DFT results

ordered W₀.₈₇₅Mo₀.₁₂₅ (space group Im3̄m), dilute limit of Sn doping by DFT-r2SCAN (remark: it replaces W) → E_sol at the solubility limit 1.55 eV, volume difference relative to the pure host 3.5 Å³ per solute atom, vacancy–solute binding energy at the most strongly binding neighbor site 0.79 eV